Relaxed structures from a DFT study of Ti substituting for Si at the (111) twin boundary in MnP-type NiSi

They can include metastable forms and reference structures, such as a clean host or a free molecule. Learned potentials proposed many of the starting structures, and made any amorphous part.

A periodic cell (Ni120Si119Ti), relaxed in r2SCAN with the first 42 atoms held:
240
Lattice="10.3848 6.2326 0 -7.9396 6.2326 0 0 0 25.4229" pbc="T T T"
Ni 0.103 1.314 0
Ni -0.793 5.013 0
Ni 5.316 5.013 0
Ni -1.729 7.547 0
Ni 4.38 7.547 0
Ni 3.484 11.246 0
Si -4.029 7.242 1.133
Si 2.079 7.241 1.133
Si 8.188 7.241 1.133
Ni 2.18 2.553 1.3
Si -0.035 3.245 1.3
Si -2.482 4.264 1.333
Si 3.626 4.264 1.333
Ni 0.349 8.785 1.3
Ni 6.457 8.785 1.3
Si -1.867 9.478 1.3
Si 4.241 9.478 1.3
Si 1.794 10.497 1.333
Ni -4.705 5.041 1.553
Ni 1.403 5.041 1.553
Ni 7.512 5.041 1.553
Si -6.441 6.582 1.653
Si -0.333 6.581 1.653
Si 5.776 6.581 1.653
Si -6.441 6.582 23.769
Si -0.333 6.581 23.769
Si 5.776 6.581 23.769
Ni -4.705 5.041 23.87
Ni 1.403 5.041 23.87
Ni 7.512 5.041 23.87
Ni 2.18 2.553 24.123
Si -0.035 3.245 24.123
Si -2.482 4.264 24.09
Si 3.626 4.264 24.09
Ni 0.349 8.785 24.123
Ni 6.457 8.785 24.123
Si -1.867 9.478 24.123
Si 4.241 9.478 24.123
Si 1.794 10.497 24.09
Si -4.029 7.242 24.29
Si 2.079 7.241 24.29
Si 8.188 7.241 24.29
Ni -2.557 6.242 2.489
Ni 3.553 6.241 2.487
Ni 9.658 6.241 2.486
Ni -1.697 2.523 2.755
Ni -3.528 8.755 2.753
Ni 2.58 8.752 2.758
Si 2.132 2.168 3.497
Si 0.31 8.396 3.506
Si 6.409 8.396 3.498
Ni 0.421 3.69 3.675
Ni -1.404 9.916 3.665
Ni 4.696 9.912 3.676
Si -4.293 5.458 3.804
Si 1.815 5.474 3.808
Si 7.924 5.468 3.808
Si -1.828 4.49 3.89
Si 4.282 4.49 3.891
Si 2.445 10.721 3.885
Ni -6.524 6.23 3.993
Ni -0.417 6.233 4.009
Ni 5.692 6.233 4.001
Si -0.303 1.529 4.241
Si -2.136 7.761 4.246
Si 3.965 7.752 4.253
Ni -4.392 7.458 4.968
Ni 1.71 7.458 5.003
Ni 7.826 7.468 4.979
Ni -3.547 3.714 5.235
Ni 2.553 3.731 5.231
Ni 0.73 9.957 5.245
Si 0.303 3.422 5.964
Si 4.587 9.635 5.964
Si -1.525 9.651 5.956
Ni -1.404 4.941 6.179
Ni 4.7 4.949 6.18
Ni 2.881 11.172 6.161
Si -6.113 6.707 6.301
Si -0.005 6.697 6.339
Si 6.109 6.709 6.316
Si -3.664 5.706 6.375
Si 2.447 5.706 6.417
Si 8.57 5.721 6.379
Ni -0.428 1.247 6.524
Ni -2.269 7.475 6.533
Ni 3.843 7.47 6.543
Si 3.966 2.78 6.695
Si 2.135 9.002 6.748
Si -2.154 2.761 6.751
Ni 1.706 2.457 7.453
Ni -0.126 8.695 7.483
Ni 5.975 8.683 7.492
Ni -5.379 4.952 7.712
Ni 6.867 4.966 7.694
Ni 0.755 4.94 7.761
Si -1.534 4.641 8.45
Si 2.758 10.884 8.442
Si 4.592 4.629 8.473
Ni 2.859 6.145 8.749
Ni -3.252 6.168 8.686
Ni 8.971 6.192 8.704
Si -0.014 1.711 8.799
Si -1.827 7.899 8.822
Si 4.272 7.888 8.845
Ni 3.9 2.432 8.933
Si -5.489 6.948 8.884
Si 0.647 6.942 8.912
Si 6.726 6.927 8.926
Ni -2.274 2.492 9.044
Ni 2.044 8.72 9.032
Si -3.971 4.026 9.214
Si 0.372 10.269 9.194
Si 2.179 3.935 9.269
Ni 6.109 3.669 9.841
Ni 4.151 9.893 9.945
Ni -0.177 3.657 9.953
Ni -7.235 6.166 10.183
Ni -1.112 6.166 10.189
Ni 4.974 6.114 10.26
Si -3.352 5.932 11.056
Si 8.872 5.867 11.068
Ni -5.109 7.435 11.122
Si 2.791 5.778 11.168
Ni 1.046 7.381 11.172
Ni 7.124 7.386 11.188
Si 0.581 1.889 11.344
Si -1.199 8.165 11.338
Si -1.833 2.982 11.418
Ti 4.264 3.276 11.353
Ni -4.036 3.676 11.42
Si 4.916 8.167 11.379
Si 2.484 9.212 11.413
Ni 0.28 9.877 11.414
Ni 1.909 3.63 11.453
Si -5.761 5.213 11.559
Si 0.295 5.205 11.587
Si 6.475 5.156 11.602
Ni -1.066 1.223 12.728
Ni -1.965 4.943 12.701
Ni -2.897 7.519 12.704
Ni 3.222 7.477 12.732
Ni 2.345 11.169 12.704
Ni 4.293 5.102 12.956
Si -5.744 5.255 13.829
Si 0.363 5.254 13.846
Si 6.507 5.262 13.891
Si 0.658 2.021 14.015
Si -1.793 3.02 14.014
Ni -4.015 3.711 14.01
Ni 2.121 3.735 13.999
Si -1.188 8.245 14.033
Si 4.927 8.224 14.044
Si 2.485 9.254 14.015
Ni 0.275 9.945 14.024
Si 4.331 3.038 14.055
Ni -5.069 7.469 14.231
Ni 1.026 7.462 14.25
Ni 7.157 7.458 14.27
Si -3.339 5.922 14.361
Si 2.762 5.949 14.435
Si 8.902 5.909 14.386
Ni -7.206 6.263 15.187
Ni -1.114 6.255 15.19
Ni 5.019 6.263 15.237
Ni -0.127 3.737 15.468
Ni 5.999 3.733 15.514
Ni 4.151 9.969 15.468
Si -3.961 4.077 16.214
Si 2.15 4.082 16.215
Si 0.329 10.324 16.227
Ni -2.245 2.563 16.389
Ni 3.863 2.565 16.387
Ni 2.026 8.794 16.383
Si -5.468 7.014 16.505
Si 0.632 7.007 16.514
Si 6.751 7.013 16.538
Si 0.009 1.767 16.599
Si -1.836 7.982 16.612
Si 4.281 8 16.615
Ni -3.243 6.239 16.718
Ni 2.866 6.253 16.748
Ni 8.985 6.253 16.727
Si -1.519 4.722 16.96
Si 4.586 4.723 16.982
Si 2.765 10.96 16.957
Ni -5.371 5.013 17.7
Ni 0.735 5.009 17.705
Ni 6.848 5.008 17.716
Ni 1.724 2.515 17.957
Ni -0.117 8.746 17.952
Ni 6 8.752 17.965
Si -2.125 2.817 18.674
Si 3.979 2.815 18.678
Si 2.145 9.048 18.669
Ni -0.419 1.287 18.887
Ni -2.256 7.512 18.894
Ni 3.852 7.52 18.895
Si -3.652 5.747 19.033
Si 2.458 5.75 19.041
Si 8.57 5.755 19.036
Si -6.106 6.754 19.105
Si -0.001 6.754 19.105
Si 6.108 6.755 19.112
Ni 2.884 11.218 19.247
Ni -1.393 4.985 19.25
Ni 4.716 4.986 19.263
Si 0.315 3.455 19.466
Si -1.521 9.684 19.471
Si 4.59 9.691 19.469
Ni -3.536 3.755 20.183
Ni 2.572 3.756 20.188
Ni 0.738 9.991 20.178
Ni -4.386 7.494 20.436
Ni 1.719 7.497 20.434
Ni 7.831 7.497 20.436
Si -0.299 1.547 21.175
Si -2.132 7.779 21.18
Si 3.976 7.781 21.179
Ni -6.517 6.253 21.421
Ni -0.411 6.255 21.42
Ni 5.698 6.254 21.424
Si -1.82 4.507 21.537
Si 4.287 4.509 21.542
Si 2.456 10.74 21.534
Si -4.286 5.491 21.615
Si 1.82 5.495 21.617
Si 7.929 5.494 21.615
Ni 0.429 3.707 21.753
Ni -1.403 9.94 21.756
Ni 4.704 9.94 21.755
Si 2.138 2.186 21.921
Si 0.307 8.421 21.92
Si 6.415 8.421 21.921
Ni -1.695 2.532 22.667
Ni -3.528 8.765 22.668
Ni 2.58 8.766 22.667
Ni -2.551 6.252 22.94
Ni 3.557 6.253 22.941
Ni 9.666 6.252 22.939

A periodic cell (Ni120Si119Ti), relaxed in r2SCAN with the first 42 atoms held:
240
Lattice="10.3848 6.2326 0 -7.9396 6.2326 0 0 0 25.4229" pbc="T T T"
Ni 0.103 1.314 0
Ni -0.793 5.013 0
Ni 5.316 5.013 0
Ni -1.729 7.547 0
Ni 4.38 7.547 0
Ni 3.484 11.246 0
Si -4.029 7.242 1.133
Si 2.079 7.241 1.133
Si 8.188 7.241 1.133
Ni 2.18 2.553 1.3
Si -0.035 3.245 1.3
Si -2.482 4.264 1.333
Si 3.626 4.264 1.333
Ni 0.349 8.785 1.3
Ni 6.457 8.785 1.3
Si -1.867 9.478 1.3
Si 4.241 9.478 1.3
Si 1.794 10.497 1.333
Ni -4.705 5.041 1.553
Ni 1.403 5.041 1.553
Ni 7.512 5.041 1.553
Si -6.441 6.582 1.653
Si -0.333 6.581 1.653
Si 5.776 6.581 1.653
Si -6.441 6.582 23.769
Si -0.333 6.581 23.769
Si 5.776 6.581 23.769
Ni -4.705 5.041 23.87
Ni 1.403 5.041 23.87
Ni 7.512 5.041 23.87
Ni 2.18 2.553 24.123
Si -0.035 3.245 24.123
Si -2.482 4.264 24.09
Si 3.626 4.264 24.09
Ni 0.349 8.785 24.123
Ni 6.457 8.785 24.123
Si -1.867 9.478 24.123
Si 4.241 9.478 24.123
Si 1.794 10.497 24.09
Si -4.029 7.242 24.29
Si 2.079 7.241 24.29
Si 8.188 7.241 24.29
Ni -2.557 6.247 2.491
Ni 3.552 6.25 2.484
Ni 9.662 6.243 2.481
Ni -1.698 2.525 2.753
Ni -3.525 8.755 2.759
Ni 2.579 8.752 2.762
Si 2.131 2.162 3.489
Si 0.312 8.392 3.512
Si 6.412 8.398 3.498
Ni 0.428 3.694 3.658
Ni -1.398 9.916 3.674
Ni 4.699 9.913 3.677
Si -4.295 5.469 3.804
Si 1.819 5.484 3.812
Si 7.933 5.466 3.807
Si -1.826 4.495 3.881
Si 4.289 4.502 3.864
Si 2.453 10.723 3.883
Ni -6.524 6.228 3.988
Ni -0.412 6.235 4.007
Ni 5.704 6.239 3.991
Si -0.302 1.532 4.237
Si -2.137 7.76 4.266
Si 3.964 7.75 4.259
Ni -4.397 7.468 4.98
Ni 1.707 7.453 5.028
Ni 7.829 7.467 4.976
Ni -3.546 3.728 5.232
Ni 2.564 3.74 5.197
Ni 0.753 9.957 5.24
Si 0.295 3.439 5.939
Si -1.491 9.653 5.962
Si 4.585 9.652 5.967
Ni 4.734 4.962 6.125
Ni -1.421 4.953 6.163
Ni 2.868 11.173 6.176
Si -6.126 6.695 6.286
Si -0.005 6.679 6.342
Si 6.11 6.725 6.307
Si -3.668 5.72 6.393
Si 8.559 5.721 6.392
Ni -0.441 1.257 6.51
Si 2.466 5.668 6.466
Ni 3.848 7.463 6.549
Ni -2.275 7.498 6.568
Si -2.155 2.771 6.737
Si 3.979 2.827 6.682
Si 2.16 9.009 6.77
Ni 1.741 2.469 7.347
Ni -0.072 8.683 7.458
Ni 5.975 8.706 7.482
Ni -5.392 4.98 7.725
Ni 6.842 4.977 7.723
Ni 0.73 4.91 7.757
Si 4.573 4.648 8.421
Si -1.564 4.687 8.427
Si 2.757 10.926 8.476
Ni -3.235 6.19 8.707
Ni 9.006 6.245 8.702
Si 0.025 1.838 8.777
Ni 2.858 6.122 8.781
Si -5.47 7.032 8.826
Si -1.717 7.896 8.839
Si 4.246 7.925 8.832
Si 0.67 6.904 8.946
Si 6.738 6.961 8.901
Ni -3.881 8.66 8.878
Ni -2.298 2.518 9.006
Ni 2.022 8.745 9.065
Si -3.981 4.046 9.22
Si 0.336 10.295 9.194
Ti 2.138 3.701 9.541
Ni 6.023 3.688 9.922
Ni -0.297 3.736 9.954
Ni 4.145 9.925 9.957
Ni 5.009 6.177 10.199
Ni -7.213 6.278 10.195
Ni -1.11 6.192 10.269
Si 8.902 5.898 11.045
Ni -5.046 7.491 11.02
Si -3.348 5.881 11.056
Si 2.81 5.862 11.133
Ni 1.052 7.411 11.215
Ni 7.141 7.415 11.167
Si 0.694 2.078 11.339
Si -1.853 2.974 11.417
Si 4.363 2.998 11.363
Ni -4.058 3.685 11.432
Si -1.154 8.206 11.379
Si 4.917 8.17 11.363
Si 2.501 9.212 11.425
Ni 0.301 9.916 11.4
Si 0.431 5.167 11.547
Si 6.491 5.2 11.564
Si -5.763 5.278 11.552
Ni 2.244 3.703 11.886
Ni -0.98 1.238 12.687
Ni -1.908 4.919 12.7
Ni 3.253 7.448 12.737
Ni -2.856 7.453 12.689
Ni 2.361 11.159 12.709
Ni 4.271 4.951 12.805
Si -5.71 5.229 13.827
Si 0.435 5.168 13.844
Si 6.512 5.237 13.84
Si 0.693 1.993 14.033
Si -1.751 2.992 14.018
Si 4.328 2.975 13.995
Ni -3.972 3.683 14.017
Si -1.164 8.193 14.041
Si 4.956 8.216 14.036
Si 2.497 9.223 14.016
Ni 0.283 9.911 14.001
Ni 2.159 3.65 14.262
Si 8.916 5.894 14.349
Ni -5.044 7.416 14.302
Ni 1.062 7.407 14.253
Ni 7.183 7.434 14.258
Si -3.299 5.888 14.353
Si 2.803 5.88 14.412
Ni -7.195 6.228 15.189
Ni -1.073 6.21 15.181
Ni 5.025 6.228 15.194
Ni -0.119 3.707 15.508
Ni 5.994 3.71 15.461
Ni 4.159 9.951 15.462
Si -3.958 4.066 16.217
Si 0.324 10.293 16.205
Ni -2.243 2.549 16.379
Ni 3.853 2.563 16.377
Si 2.159 4.095 16.369
Ni 2.033 8.772 16.381
Si -5.474 6.997 16.536
Si 0.638 6.987 16.52
Si 6.754 6.994 16.516
Si 0.011 1.733 16.612
Si -1.833 7.968 16.586
Si 4.294 7.981 16.596
Ni -3.244 6.233 16.705
Ni 8.981 6.225 16.705
Ni 2.876 6.256 16.759
Si -1.521 4.713 16.964
Si 4.61 4.716 16.967
Si 2.762 10.934 16.954
Ni -5.372 4.988 17.705
Ni 6.853 4.994 17.699
Ni 0.716 5.009 17.761
Ni -0.119 8.733 17.941
Ni 1.71 2.487 18.003
Ni 6.005 8.731 17.956
Si -2.128 2.807 18.67
Si 3.976 2.814 18.667
Si 2.143 9.031 18.668
Ni -0.427 1.271 18.895
Ni -2.26 7.51 18.882
Ni 3.859 7.513 18.893
Si -3.65 5.743 19.023
Si 8.569 5.739 19.026
Si 2.463 5.752 19.058
Si -6.113 6.722 19.118
Si 6.111 6.739 19.107
Si -0.011 6.76 19.125
Ni 2.88 11.198 19.249
Ni -1.401 4.979 19.257
Ni 4.721 4.977 19.26
Si 0.297 3.441 19.492
Si -1.52 9.674 19.459
Si 4.591 9.673 19.467
Ni -3.537 3.751 20.179
Ni 2.571 3.751 20.193
Ni 0.737 9.98 20.175
Ni -4.392 7.489 20.425
Ni 1.722 7.495 20.444
Ni 7.83 7.487 20.432
Si -0.302 1.537 21.183
Si -2.136 7.774 21.172
Si 3.979 7.777 21.179
Ni -6.52 6.243 21.427
Ni 5.7 6.25 21.423
Ni -0.414 6.25 21.427
Si -1.822 4.503 21.538
Si 4.287 4.507 21.541
Si 2.453 10.731 21.534
Si -4.287 5.489 21.613
Si 1.818 5.489 21.622
Si 7.928 5.486 21.613
Ni -1.407 9.935 21.747
Ni 0.429 3.699 21.767
Ni 4.706 9.935 21.755
Si 2.139 2.177 21.921
Si 0.304 8.419 21.923
Si 6.418 8.415 21.92
Ni -1.698 2.529 22.668
Ni -3.529 8.763 22.664
Ni 2.581 8.763 22.669
Ni 9.662 6.247 22.938
Ni -2.554 6.25 22.938
Ni 3.557 6.252 22.941

A periodic cell (Ni120Si119Ti), relaxed in r2SCAN with the first 42 atoms held:
240
Lattice="10.3848 6.2326 0 -7.9396 6.2326 0 0 0 25.4229" pbc="T T T"
Ni 0.103 1.314 0
Ni -0.793 5.013 0
Ni 5.316 5.013 0
Ni -1.729 7.547 0
Ni 4.38 7.547 0
Ni 3.484 11.246 0
Si -4.029 7.242 1.133
Si 2.079 7.241 1.133
Si 8.188 7.241 1.133
Ni 2.18 2.553 1.3
Si -0.035 3.245 1.3
Si -2.482 4.264 1.333
Si 3.626 4.264 1.333
Ni 0.349 8.785 1.3
Ni 6.457 8.785 1.3
Si -1.867 9.478 1.3
Si 4.241 9.478 1.3
Si 1.794 10.497 1.333
Ni -4.705 5.041 1.553
Ni 1.403 5.041 1.553
Ni 7.512 5.041 1.553
Si -6.441 6.582 1.653
Si -0.333 6.581 1.653
Si 5.776 6.581 1.653
Si -6.441 6.582 23.769
Si -0.333 6.581 23.769
Si 5.776 6.581 23.769
Ni -4.705 5.041 23.87
Ni 1.403 5.041 23.87
Ni 7.512 5.041 23.87
Ni 2.18 2.553 24.123
Si -0.035 3.245 24.123
Si -2.482 4.264 24.09
Si 3.626 4.264 24.09
Ni 0.349 8.785 24.123
Ni 6.457 8.785 24.123
Si -1.867 9.478 24.123
Si 4.241 9.478 24.123
Si 1.794 10.497 24.09
Si -4.029 7.242 24.29
Si 2.079 7.241 24.29
Si 8.188 7.241 24.29
Ni -2.551 6.248 2.488
Ni 9.666 6.249 2.482
Ni 3.564 6.252 2.475
Ni -1.69 2.526 2.756
Ni -3.52 8.758 2.761
Ni 2.588 8.755 2.754
Si 2.15 2.167 3.498
Si 0.318 8.401 3.5
Si 6.429 8.411 3.506
Ni 0.441 3.692 3.655
Ni -1.389 9.925 3.669
Ni 4.714 9.928 3.675
Si -4.274 5.476 3.815
Si 1.835 5.475 3.802
Si 7.94 5.479 3.809
Si -1.811 4.498 3.888
Si 4.304 4.506 3.872
Si 2.461 10.729 3.868
Ni -6.506 6.235 3.987
Ni -0.398 6.239 4.001
Ni 5.713 6.244 4.001
Si -0.288 1.535 4.242
Si 3.989 7.767 4.24
Si -2.12 7.766 4.251
Ni -4.372 7.477 4.99
Ni 1.735 7.469 4.983
Ni 7.848 7.48 4.989
Ni -3.52 3.74 5.247
Ni 2.597 3.74 5.212
Ni 0.758 9.965 5.232
Si 0.327 3.441 5.933
Si -1.489 9.663 5.958
Si 4.618 9.654 5.962
Ni 2.906 11.174 6.134
Ni -1.38 4.963 6.178
Ni 4.742 4.967 6.16
Si -6.096 6.709 6.289
Si 0.017 6.722 6.317
Si 6.138 6.727 6.322
Si -3.63 5.73 6.412
Si 2.48 5.718 6.383
Si 8.598 5.728 6.385
Ni -0.404 1.269 6.532
Ni -2.233 7.494 6.542
Ni 3.879 7.481 6.523
Si 4.017 2.809 6.728
Si 2.168 9.002 6.734
Si -2.11 2.797 6.753
Ni 1.768 2.496 7.387
Ni -0.08 8.713 7.467
Ni 6.019 8.717 7.477
Ni -5.353 4.982 7.736
Ni 0.76 4.97 7.711
Ni 6.885 4.974 7.714
Si 2.771 10.85 8.396
Si -1.484 4.685 8.481
Si 4.635 4.691 8.451
Ni -3.207 6.221 8.744
Ni 2.901 6.198 8.695
Ni 9.024 6.208 8.692
Si 0.075 1.734 8.805
Si -5.422 7.031 8.808
Si 4.315 7.93 8.818
Si -1.773 7.95 8.834
Si 0.676 6.962 8.902
Si 6.795 6.972 8.9
Ni -2.197 2.521 9.027
Ni 3.923 2.549 9.011
Ni 2.063 8.737 9.034
Si -3.916 4.035 9.219
Si 2.163 4.014 9.182
Si 0.367 10.287 9.21
Ni 6.05 3.707 9.941
Ni 4.2 9.899 9.935
Ni -0.081 3.666 9.962
Ni -7.091 6.126 10.015
Ni -1.032 6.199 10.235
Ni 5.052 6.195 10.219
Si 2.826 5.899 11.037
Ni -4.879 7.412 11.003
Si -3.234 5.828 11.075
Si 9.006 5.927 11.055
Ni 1.082 7.403 11.18
Ni 7.191 7.427 11.152
Si -1.742 3.007 11.441
Si 4.411 3.008 11.399
Ni -3.98 3.671 11.432
Ni 2.22 3.667 11.364
Si -1.122 8.198 11.392
Si 4.957 8.181 11.374
Si 2.526 9.237 11.405
Ni 0.33 9.93 11.415
Ti 0.756 1.732 11.541
Si -5.721 5.256 11.542
Si 0.426 5.139 11.589
Si 6.556 5.236 11.569
Ni 4.189 4.934 12.705
Ni -2.859 7.459 12.708
Ni 3.241 7.46 12.71
Ni -1.191 1.223 12.821
Ni -1.941 4.938 12.78
Ni 2.351 11.189 12.765
Si -5.798 5.228 13.819
Si 0.317 5.233 13.85
Si 6.443 5.223 13.837
Ni 2.029 3.665 13.944
Si 4.267 2.992 13.996
Ni -4.062 3.703 14.024
Si 2.454 9.218 14.007
Ni 0.236 9.905 14.025
Si -1.867 3.013 14.056
Si -1.203 8.196 14.06
Si 4.897 8.217 14.056
Si 0.546 1.979 14.151
Ni -5.149 7.443 14.184
Si 2.746 5.863 14.34
Ni 1.021 7.421 14.271
Ni 7.086 7.421 14.302
Si -3.395 5.919 14.371
Si 8.832 5.863 14.417
Ni -7.251 6.197 15.234
Ni -1.152 6.219 15.207
Ni 4.964 6.222 15.191
Ni -0.183 3.721 15.502
Ni 5.935 3.704 15.464
Ni 4.107 9.948 15.471
Si 2.103 4.048 16.174
Si -4.002 4.062 16.224
Si 0.269 10.285 16.228
Ni -2.3 2.537 16.418
Ni 3.82 2.536 16.368
Ni 1.986 8.77 16.381
Si -5.503 6.991 16.491
Si 0.593 6.982 16.522
Si 6.694 6.978 16.542
Si -0.045 1.732 16.62
Si -1.871 7.97 16.607
Si 4.233 7.972 16.601
Ni -3.281 6.226 16.722
Ni 2.828 6.217 16.691
Ni 8.926 6.217 16.747
Si -1.568 4.703 16.988
Si 4.547 4.698 16.954
Si 2.711 10.92 16.977
Ni -5.414 4.998 17.697
Ni 0.707 4.982 17.695
Ni 6.803 4.982 17.716
Ni 1.687 2.493 17.945
Ni -0.148 8.72 17.961
Ni 5.956 8.726 17.96
Si -2.164 2.798 18.69
Si 3.947 2.792 18.66
Si 2.113 9.028 18.672
Ni -0.455 1.265 18.896
Ni -2.285 7.498 18.891
Ni 3.821 7.5 18.884
Si -3.682 5.729 19.029
Si 2.431 5.731 19.016
Si 8.533 5.728 19.044
Si -6.138 6.74 19.105
Si -0.025 6.728 19.107
Si 6.074 6.735 19.116
Ni 4.682 4.964 19.245
Ni -1.42 4.967 19.263
Ni 2.854 11.201 19.256
Si 0.29 3.437 19.465
Si -1.549 9.667 19.473
Si 4.561 9.677 19.466
Ni -3.564 3.743 20.192
Ni 2.548 3.742 20.175
Ni 0.715 9.971 20.189
Ni -4.409 7.48 20.43
Ni 1.7 7.477 20.43
Ni 7.806 7.479 20.439
Si -0.316 1.537 21.178
Si -2.149 7.767 21.175
Si 3.958 7.768 21.173
Ni -6.533 6.245 21.423
Ni -0.424 6.242 21.422
Ni 5.681 6.242 21.425
Si -1.837 4.498 21.54
Si 4.271 4.495 21.53
Si 2.44 10.731 21.536
Si -4.302 5.485 21.617
Si 1.81 5.482 21.613
Si 7.914 5.481 21.619
Ni 0.416 3.697 21.751
Ni -1.418 9.927 21.757
Ni 4.688 9.93 21.752
Si 2.128 2.18 21.92
Si 0.295 8.407 21.923
Si 6.399 8.41 21.925
Ni -1.703 2.528 22.669
Ni -3.535 8.76 22.668
Ni 2.572 8.76 22.666
Ni -2.558 6.247 22.938
Ni 3.549 6.244 22.935
Ni 9.657 6.246 22.936
